When boron on the aluminum site neighboring yttrium on the aluminum site (B(Al)–Y(Al)) in wurtzite AlN in #186 (charge +1, spin 1/2, about Cs symmetry, nucleus: Al with 4 N at 1.87 to 1.89 Å, 4.61 Å from the atom with the most spin, mean of 2 alike) is calculated with HSE (remark: the isotropic part lacks core polarization), the principal ²⁷Al hyperfine value (smallest in size) is 2.12 MHz, the principal ²⁷Al hyperfine value (middle in size) is 2.15 MHz and the principal ²⁷Al hyperfine value (largest in size) is 5.64 MHz. When a ruthenium interstitial (Ruᵢ) in α-Al₂O₃ (charge 0, spin 1, about S6 symmetry, nucleus: Al with 6 O at 1.84 to 2.13 Å and 1 Ru at 2.20 Å, 2.2 Å from the atom with the most spin, mean of 2 alike) is calculated with HSE (remark: the ground state is unsure; the isotropic part lacks core polarization), the principal ²⁷Al hyperfine value (smallest in size) is -24.8 MHz, the principal ²⁷Al hyperfine value (middle in size) is -27.2 MHz and the principal ²⁷Al hyperfine value (largest in size) is -27.2 MHz.